Crystal & Symmetry & Theory & Result \\
\hline
Ni2As & Cmc2_1, No. 36 & r2SCAN & heat of formation -0.24 eV/atom \\
LaCu & Pnma, No. 62 & r2SCAN & atomic volume 24.6 A^3/atom \\